Ba<sub>2</sub>Pd<sub>3</sub>AgIn<sub>4</sub> [C222, orthorhombic]; DFT (r2SCAN); lattice parameter a: 6.922 angstrom; lattice parameter b: 6.943 angstrom; c: 10.51 angstrom
BaSrMgS<sub>2</sub>Br<sub>2</sub> [Cmcm, orthorhombic]; DFT (PBEsol) (remark: doubtful); hole effective mass m<sub>h</sub>* harmonically averaged over directions: 0.759 m₀
Hf<sub>2</sub>Zr<sub>2</sub>O [P4/mmm, tetragonal], neutral Hf vacancy defect (VHf) (14-fold site), 40-atom cell, from the pure elements; DFT (PBEsol) (remark: doubtful); E<sub>form</sub>: 2.42 eV
SrMgZn [P-6m2, hexagonal], substitutional Cu impurity at the Zn site (CuZn), 1 in 12; hybrid DFT (HSE06); DOS within ~0.4 eV of E<sub>F</sub>: 0.629 states/eV per atom